DFT results

The V_B defect in hexagonal BN (at the measured lattice, charge -1, spin 1, about D3h symmetry, nucleus: B with 3 N at 1.40 to 1.47 Å, 1.4 Å from the atom with the most spin, mean of 6 alike) was studied in HSE06 (remark: in a test radical the isotropic part was over 25% off the all-electron value), where its ¹¹B Fermi contact term A_iso equals -0.29 MHz and its b(¹¹B) (A∥ = a + 2b) equals 2.80 MHz.

The B_C–V_C center in 4H-SiC in P63mc, hexagonal (4H polytype, charge 0, spin 1/2, on the quasi-cubic site of C and the quasi-cubic site of C, about C1 symmetry, nucleus: B with 4 Si at 1.92 to 1.96 Å, part of the defect, 3.53 Å from the atom with the most spin) was studied in HSE06 (remark: in a test radical the isotropic part was over 25% off the all-electron value), where its ¹¹B Fermi contact term A_iso equals -2.02 MHz and its b(¹¹B) (A∥ = a + 2b) equals 0.79 MHz.

Within r2SCAN on HSE06 geometries, B on Si's site next to interstitial F in α-quartz SiO2 in P3221 (charge -1, spin 1/2, about C1 symmetry, nucleus: B with 3 O at 1.36 to 1.37 Å, part of the defect, 3.24 Å from the atom with the most spin) (remark: in a test radical the isotropic part was over 25% off the all-electron value) is found to have a ¹¹B Fermi contact term A_iso of -0.12 MHz and a b(¹¹B) (A∥ = a + 2b) of 0.51 MHz.